crystal	symmetry	system	theory	Δz above the unrelaxed step-edge atoms [angstrom]	lateral offset from the unrelaxed step edge toward the lower terrace [angstrom]	shortest H-Cu interatomic distance [angstrom]
Cu	Fm-3m	adsorbed atomic H on the (100) surface, unreconstructed, with the step along [011], on the vicinal (9 -1 1) surface with terraces 11.4 Å wide, one H per 7.6 Å of step, with H at the step, bonded to 2 Cu of the step's edge and 2 Cu of the terrace	DFT (PBEsol)	0.54	-1.30	1.85